Calculated properties

TaNbVN₃ [P3m1, no. 156], ε_[0001] = -1.5%, uniaxial by PBEsol -> electronic DOS in a window of about ±0.2 eV centered on the Fermi energy 0.142 states/eV per atom
Fe₂PCl, two-dimensional crystal by PBE -> electronic DOS in a window of about ±0.2 eV centered on the Fermi energy 0.564 states/eV per atom, spin polarization ratio near the Fermi energy -4.44 %, largest local magnetic moment (spin contribution) 2.549 μ_B
Ru₃Ni [Cmc2₁, no. 36], ε_[001] = -3%, uniaxial by PBE -> electronic DOS in a window of about ±0.2 eV centered on the Fermi energy 1.062 states/eV per atom, energy difference ΔE with respect to the unstrained lattice 15.52 meV atom⁻¹, σ (uniaxial, tension positive) -12.96 GPa
Cu2NiSn [Pmmn], +1.5% biaxial strain in the (001) plane by PBE -> electronic DOS in a window of about ±0.2 eV centered on the Fermi energy 0.467 states/eV per atom, energy difference ΔE with respect to the unstrained lattice 3.107 meV atom⁻¹, average of the two in-plane principal stresses (tension taken as positive) 2.241 GPa